Crystal  Space group  Theory  Result
Sr$_2$SmPaO$_6$  No. 14  r2SCAN shifted to the HSE06 gap  RI (long-wavelength limit) 1.90; electronic part of the relative permittivity (ε$_{el}$) 3.59; n(589 nm) 1.92; birefringence Δn at long wavelengths 0.020; Δn(589 nm) 0.021; reciprocal dispersive power 46
GaPCl  R-3m  r2SCAN+rVV10 shifted to the HSE06 gap  RI (long-wavelength limit) 2.37; electronic part of the relative permittivity (ε$_{el}$) 5.64; n(589 nm) 2.53; birefringence Δn at long wavelengths 0.021; Δn(589 nm) 0.045; lowest photon energy with direct absorption coefficient α$_{dir}$ ≥ 1 μm⁻¹ 2.96 eV
SrPb$_2$Br$_6$·5H$_2$O  No. 15  r2SCAN shifted to the HSE06 gap + SOC  RI (long-wavelength limit) 1.98; electronic part of the relative permittivity (ε$_{el}$) 3.93; n(589 nm) 2.07; birefringence Δn at long wavelengths 0.036; Δn(589 nm) 0.047; reciprocal dispersive power 15
Cs$_2$BO$_2$(OH)  No. 62  r2SCAN shifted to the HSE06 gap  RI (long-wavelength limit) 1.62; electronic part of the relative permittivity (ε$_{el}$) 2.62; n(589 nm) 1.64; birefringence Δn at long wavelengths 0.037; Δn(589 nm) 0.039; reciprocal dispersive power 55